Calculated properties

Q: What does r2SCAN+rVV10 give for K2GaF5 (P4/mmm)?
A: The atomic volume is 16.4 A^3/atom.

Q: What does r²SCAN give for CaHgPdF6 (R-3)?
A: The highest magnetic moment on any atom is 1.41 Bohr magnetons, the net magnetization is 0.00 T and the magnetic energy difference ΔE = E_other − EFM (lowest-energy other order) is -5 meV per magnetic atom.

Q: What does r²SCAN give for Fe₂KTe₂ (Cmmm)?
A: The atomic volume is 26.4 A^3/atom.

Task: estimate the GGA-PBE result for KNaO (Fddd).
Answer: atomic volume 18.8 A^3/atom